## cubic Zr6TiFe14Co8 (Fm-3m, #225)
r²SCAN results
largest atom-resolved magnetic moment: 2.67 μ_B
magnetization: 1.15 T
absolute DOS spin polarization at E_F: 52 %

## orthorhombic K2CuO3 (Cmcm, #63)
r²SCAN results
largest atom-resolved magnetic moment: 0.65 μ_B
magnetization: 0.00 T
energetic preference for ferromagnetism over the lowest-lying alternative ordering: -42 meV per magnetic atom